formula & space group & method & result \\
\hline
Ca4InSnP2 & Amm2, no. 38 & r²SCAN+rVV10 & stiffness matrix element C11 95.7 GPa; stiffness matrix element C12 16.0 GPa; stiffness matrix element C13 20.6 GPa; stiffness matrix element C22 61.5 GPa; stiffness matrix element C23 22.4 GPa; stiffness matrix element C33 52.5 GPa \\
AuAsTe & P-1 & r²SCAN+rVV10 & stiffness matrix element C24 -13.6 GPa; stiffness matrix element C25 -3.6 GPa; stiffness matrix element C26 3.0 GPa; stiffness matrix element C34 -3.1 GPa; stiffness matrix element C35 -11.7 GPa; stiffness matrix element C36 1.4 GPa \\
Sr6Ga2N & P21/c, no. 14 & DFT-r2SCAN & stiffness matrix element C44 21.2 GPa; stiffness matrix element C55 16.5 GPa; stiffness matrix element C66 14.7 GPa; stiffness matrix element C15 -0.5 GPa; stiffness matrix element C25 -2.8 GPa; stiffness matrix element C35 2.5 GPa \\
Sc2Pt4GeSi & Amm2 & DFT-r2SCAN & stiffness matrix element C44 92.9 GPa; stiffness matrix element C55 62.7 GPa; stiffness matrix element C66 86.0 GPa \\
Hf4NSe5 & C2/m & DFT-r2SCAN & stiffness matrix element C11 134 GPa; stiffness matrix element C12 24.1 GPa; stiffness matrix element C13 21.8 GPa; stiffness matrix element C22 183 GPa; stiffness matrix element C23 45.7 GPa; stiffness matrix element C33 143 GPa \\
Ta4C2N & R-3m, no. 166 & DFT-r2SCAN & stiffness matrix element C11 542 GPa; stiffness matrix element C12 162 GPa; stiffness matrix element C13 186 GPa; stiffness matrix element C33 501 GPa; stiffness matrix element C44 160 GPa; stiffness matrix element C14 41.0 GPa \\
La2O2(O2) & Immm, no. 71 & DFT-r2SCAN & stiffness matrix element C11 219 GPa; stiffness matrix element C12 55.8 GPa; stiffness matrix element C13 80.2 GPa; stiffness matrix element C22 125 GPa; stiffness matrix element C23 62.3 GPa; stiffness matrix element C33 170 GPa \\
C22H26Br2N2O2 & P-1, no. 2 & r²SCAN+rVV10 & stiffness matrix element C45 3.2 GPa; stiffness matrix element C46 0.5 GPa; stiffness matrix element C56 0.5 GPa \\
Fe3CoB4 & Pm, no. 6 & DFT-r2SCAN & stiffness matrix element C46 1.5 GPa \\
Dy6Ni2Sn & Immm, no. 71 & DFT-r2SCAN & stiffness matrix element C11 95.2 GPa; stiffness matrix element C12 36.7 GPa; stiffness matrix element C13 51.1 GPa; stiffness matrix element C22 91.7 GPa; stiffness matrix element C23 44.1 GPa; stiffness matrix element C33 95.7 GPa \\
ordered Hf0.75Ti0.25Fe & P4/mmm, no. 123 & DFT-r2SCAN & stiffness matrix element C11 329 GPa; stiffness matrix element C12 80.6 GPa; stiffness matrix element C13 82.8 GPa; stiffness matrix element C33 354 GPa; stiffness matrix element C44 72.5 GPa; stiffness matrix element C66 77.2 GPa \\
C7H11NO4 & P21, no. 4 & r²SCAN+rVV10 & stiffness matrix element C11 22.6 GPa; stiffness matrix element C12 13.3 GPa; stiffness matrix element C13 15.2 GPa; stiffness matrix element C22 54.6 GPa; stiffness matrix element C23 12.3 GPa; stiffness matrix element C33 35.5 GPa \\
Sr8CuN2 & C2/m, no. 12 & r²SCAN+rVV10 & stiffness matrix element C46 1.7 GPa \\
Y3RhAg2In3 & P-62m & DFT-r2SCAN & stiffness matrix element C11 132 GPa; stiffness matrix element C12 62.6 GPa; stiffness matrix element C13 72.9 GPa; stiffness matrix element C33 96.8 GPa; stiffness matrix element C44 50.3 GPa \\
Pt7Ag & Fm-3m, no. 225 & DFT-r2SCAN & stiffness matrix element C11 321 GPa; stiffness matrix element C12 214 GPa; stiffness matrix element C44 85.6 GPa \\
SrPdAu2Ge & Imm2 & DFT-r2SCAN & stiffness matrix element C44 23.7 GPa; stiffness matrix element C55 25.6 GPa; stiffness matrix element C66 22.1 GPa \\
K2LiGaAs2 & Cmce, no. 64 & DFT-r2SCAN & stiffness matrix element C44 14.9 GPa; stiffness matrix element C55 29.2 GPa; stiffness matrix element C66 14.3 GPa \\
Bi2MnGaO6 & P1, no. 1 & r²SCAN+U & stiffness matrix element C11 234 GPa; stiffness matrix element C12 53.6 GPa; stiffness matrix element C13 99.8 GPa; stiffness matrix element C22 187 GPa; stiffness matrix element C23 82.6 GPa; stiffness matrix element C33 115 GPa \\
La3Al3Ge2 & Cmcm, no. 63 & DFT-r2SCAN & stiffness matrix element C44 33.4 GPa; stiffness matrix element C55 54.8 GPa; stiffness matrix element C66 46.7 GPa \\
W2MnB2 & P4/mbm, no. 127 & DFT-r2SCAN & stiffness matrix element C11 546 GPa; stiffness matrix element C12 171 GPa; stiffness matrix element C13 208 GPa; stiffness matrix element C33 558 GPa; stiffness matrix element C44 251 GPa; stiffness matrix element C66 196 GPa \\
VO2 & P21/c, no. 14 & r²SCAN+U & stiffness matrix element C44 114 GPa; stiffness matrix element C55 101 GPa; stiffness matrix element C66 105 GPa; stiffness matrix element C15 0.5 GPa; stiffness matrix element C25 1.5 GPa; stiffness matrix element C35 6.2 GPa \\
Ge3AsP2 & C2/m, no. 12 & r²SCAN+rVV10 & stiffness matrix element C46 18.6 GPa \\
SrAu4 & C2/m, no. 12 & DFT-r2SCAN & stiffness matrix element C46 3.1 GPa \\
SrPd2GeSi & P4/nmm & DFT-r2SCAN & stiffness matrix element C11 154 GPa; stiffness matrix element C12 56.4 GPa; stiffness matrix element C13 87.8 GPa; stiffness matrix element C33 136 GPa; stiffness matrix element C44 47.6 GPa; stiffness matrix element C66 26.1 GPa \\